First-principles data

Within r²SCAN, Hf$_{Zr}$ in monoclinic Zr$_2$Ta$_2$WC$_5$ (C2/m, No. 12) (1-in-6 replacement) is found to have a DOS near E$_F$ (about ±0.4 eV) of 0.261 states/eV per atom.